Calculations on SnN2I2 in C2/m with r2SCAN+rVV10 yield an electron effective mass m* of 0.43 m_0.
With r2SCAN meta-GGA, we obtain for Ca2TiSn2O8 in C2/m, no. 12 a linear pressure coefficient of Eg of 27.2 meV/GPa, a computed ∂Eg/∂(ln V) of -3.34 eV and a K of 123 GPa.
Calculations on Ba2AmSnO6 in Fm-3m, no. 225 with r2SCAN meta-GGA yield an Am-projected spin moment magnitude from a calculation with spin-orbit coupling of 4.34 Bohr magnetons and a total ms (with SOC) of 4.83 μB per formula unit.
Calculations on Mg2HfO4 in C2/m, no. 12 with r2SCAN meta-GGA yield a mh at 30° to the (100) plane normal of 0.50 m_0, a m*h,b of 1.8 m_0 and a hole effective mass at 30° from the c axis of 6.4 m_0.
With r2SCAN meta-GGA, we obtain for Sc2OsTl in P4/mmm an ε1 at 633 nm of 3.3 and an absorptive part ε2 of the complex permittivity for 633 nm light of 26.
Calculations on Sc3Cu3Ge2Si in P-62m, no. 189 with r2SCAN meta-GGA yield a volume-specific absorption cross-section σ_abs/V of a small sphere in H₂O (400–700 nm) of 13 μm²/μm³ and a volume-specific absorption cross-section σ_abs/V of a small sphere in H₂O (700–1350 nm) of 4.5 μm²/μm³.
With r2SCAN meta-GGA, we obtain for Mn2CuZn12 in Pmmm, no. 47 an average volume per atom of 15 Å^3/atom.
Calculations on KFePuS3 in P21/m, no. 11 with r2SCAN+rVV10 yield an average volume per atom of 25 Å^3/atom.
Calculations on Sr2IrAu3Ge4 in P-4m2 with r2SCAN meta-GGA yield a Sr 4d projected DOS at the Fermi level (states/eV per Sr atom) of 0.37, an Ir 5d projected DOS at the Fermi level (states/eV per Ir atom) of 1.21, an Au 5d projected DOS at the Fermi level (states/eV per Au atom) of 0.13, a Ge 4s projected DOS at the Fermi level (states/eV per Ge atom) of 0.073 and a Ge 4p projected DOS at the Fermi level (states/eV per Ge atom) of 0.43.
Calculations on NbV5Sb2 in P-4m2, no. 115 with r2SCAN meta-GGA yield a rigidity modulus of 84.4 GPa, a modulus of elasticity in tension of 219 GPa, a Poisson's ratio σ of 0.30, a density ρ of 7.95 g/cm³, a K of 183 GPa and an A^U of 0.44.
Calculations on Ca3Au4Bi in R-3m, no. 166 with r2SCAN meta-GGA yield a N(EF) with SOC of 0.40 per eV per atom.
Calculations on Sr6PtAs2N in P21/c, no. 14 with r2SCAN+rVV10 yield an arsenic electric field gradient (Vzz) of -4.08 ×10²¹ V/m², an asymmetry parameter of the electric field gradient at As of 0.91, an As NQCC (absolute value) of 30.7 MHz, a highest zero-field quadrupole resonance frequency of the As nuclei of 17.3 MHz, a nitrogen electric field gradient (Vzz) of -1.39 ×10²¹ V/m² and an asymmetry parameter of the electric field gradient at N of 0.85.
Calculations on Ba4HfS6 in R-3c, no. 167 with r2SCAN+rVV10 yield an average QTAIM atomic volume of Ba of 27.1 Å3, an average QTAIM atomic volume of Hf of 12.3 Å3 and an average QTAIM atomic volume of S of 31.6 Å3.
With r2SCAN meta-GGA, we obtain for Ta3C2 in P-3m1, no. 164 a computed fundamental gap including spin–orbit effects of 0.00 eV.
With r2SCAN meta-GGA, we obtain for Y3RhIn3Ge2 in P-62m, no. 189 an average interband dielectric loss factor ε″ over the 800–2500 nm band of 14.
With r2SCAN meta-GGA, we obtain for Sc3TeSe2 in Immm, no. 71 a Sc 3d projected DOS at the Fermi level (states/eV per Sc atom) of 1.12, a Te 5s projected DOS at the Fermi level (states/eV per Te atom) of 0.012, a Te 5p projected DOS at the Fermi level (states/eV per Te atom) of 0.076 and a Se 4p projected DOS at the Fermi level (states/eV per Se atom) of 0.061.